Computed values

PBEsol predicts that the GeSi5(0001) surface (R32, rhombohedral) (12.7 Å film with H-terminated surfaces) has an EA of 3.8 eV.

PBEsol predicts that TaCsSBr4 (C2, monoclinic) (remark: without LO-TO splitting) has a highest optical phonon frequency at Γ of 461 cm-1.

TPSSh predicts that monoclinic arsenic telluride has a calculated Eg of 0.8 eV. Experimentally, it has a band gap of 1.0 eV (298 K).

r²SCAN predicts that ordered SrZn2In0.5Al1.5 (P-4m2, tetragonal) has a lattice constant a of 4.374 Å and a unit cell dimension c of 11.19 Å.

PBEsol+DMFT gives a (110) film of NaBa2RuO6 (about 12 Å thick, with N for the outermost O) a calculated Eg of 0.0 eV.

LDA gives WRuCuNi (Pmmm) a mean density of states in a window of roughly ±0.4 eV centred on EF of 0.732 states/eV per atom.

HSE06 predicts that Cd2KF5 (Immm, orthorhombic) has a calculated minimum direct energy gap of 5.819 eV.

vdW-DF3-opt2 gives Hf replacing Y in Cu2Rh3Y (P6/mmm, hexagonal) (substitution level 1/6) a mean density of states in a window of roughly ±0.4 eV centred on EF of 0.937 states/eV per atom.

HSE06 predicts that Si replacing Ga (next to 4 Sb) in ordered GaP0.2Sb0.8 (I-4, tetragonal) (substitution level 1/20) (remark: doubtful: it includes the strain energy of another functional's geometry) has a ΔE_sub of 1.5 eV.

PBEsol gives the Ni2PtFe3(110) surface (P4/mmm, tetragonal) (5.5 Å thick) a work function of 5.0 eV.

SevenNet-0 (machine-learned potential) predicts that Bi2Sr5O2 (P4/mmm, tetragonal) has a bulk modulus B0 of 39 GPa.

HSE06 gives a neutral Si vacancy (site 5 of 5) in Ru8GeSi7 (P4/mmm) (32-atom cell, from the pure elements) (remark: doubtful: it includes the strain energy of another functional's geometry) a formation enthalpy of 1.6 eV.

r²SCAN predicts that Sn2CdTe3 (I4/mmm, tetragonal) has a lattice constant a of 4.449 Å and a unit cell dimension c of 18.71 Å.

HSE06 predicts that a thin film exposing the (110) face of Mg3CaSr2 (approximately 9 Å thick, indexed in the ordered unit cell, with Y on the outermost Ca sites) has a work function of 3.1 eV.

r²SCAN gives the Ga5Zr3(100) surface (Cmcm, orthorhombic) (8.8 Å thick) a mean density of states in a window of roughly ±0.2 eV centred on EF of 0.492 states/eV per atom.

PBEsol predicts that PtTlAsO6 (P312, trigonal) (remark: without LO-TO splitting) has a highest optical phonon frequency at Γ of 662 cm-1.

AM05 gives P substituting for N (site 5 of 8) in YSc4In3N8 (Pm) (1 in 16) a calculated maximum gap around the Fermi energy of 0.795 eV and a calculated HOMO-LUMO gap of 0.795 eV.

r²SCAN gives Au replacing Pd (site 2 of 2) in Pd3BaGe (Imma, orthorhombic) (substitution level 1/18) a mean density of states in a window of roughly ±0.4 eV centred on EF of 0.401 states/eV per atom.

r²SCAN+SOC predicts that a neutral B interstitial in LaYAl2 (Fm-3m) (32-atom cell, from the pure elements) has a formation enthalpy of 0.9 eV.

SevenNet-l3i5 (machine-learned potential) gives the Nb8Ta(100) surface (I4/mmm, tetragonal) (4.9 Å thick) a specific surface energy of 2.2 J m-2.

PBEsol gives the TeSO4(100) surface (Ima2, orthorhombic) (9.9 Å thick) an EA of 4.5 eV.

GW (G0W0 from HSE06) predicts that ordered Mg0.5Cd0.25Zn0.25Te (Cm, monoclinic) has a calculated Eg of 2.9 eV.

HSE06 predicts that the Rh2Si(100) surface (Pnma, orthorhombic) (10.7 Å thick) has a mean density of states in a window of roughly ±0.2 eV centred on EF of 0.502 states/eV per atom.

r²SCAN+SOC predicts that a (11-20) slab of molybdenum dinitride (MoN2) (P-6m2, hexagonal) (5.8 Å thick) has a calculated Eg of 0.0 eV.